Calculated properties

NaCu3S2 in P-42m
functional: PBEsol
D$_{calc}$: 3.76 g cm⁻³